First-principles data

According to r²SCAN molecular dynamics, the recoil ejection of HfCl from the surface of bare m-HfO2(-111) surface with HCl added (3.1 per nm²) (HfCl given 25.35 eV along the outward surface normal as one unit, bound by 5 Hf-O bonds, Hf 2.47 Å beneath the top atom, 1.31 nm² cell, T = 0 K, one MD run, leaving fragment counted as the kicked atoms and any ligands that stayed on them, without those that detached) has a kinetic energy of the departing fragment along the normal (at 98.8 fs) of 7.18 eV, a kinetic energy of the departing fragment along the normal (at 119.8 fs) of 5.70 eV, a kinetic energy of the departing fragment along the normal (at 143.8 fs) of 3.98 eV, a kinetic energy of the departing fragment along the normal (at 173.8 fs) of 2.64 eV, a kinetic energy of the departing fragment along the normal (at 205.3 fs) of 2.77 eV and a kinetic energy of the departing fragment along the normal (at 238.3 fs) of 2.39 eV.